- NH₃ on C-precovered Mo(321) (9.0 C/nm²), 1.11 nm² cell: rev-vdW-DF2 (remark: the surface itself rearranges; the search may have missed a lower arrangement of the layer; may include a further rebuilding of the surface) shortest N–Mo bond length between adsorbate and surface 2.25 Å, N–H bond length in the adsorbate 1.02 Å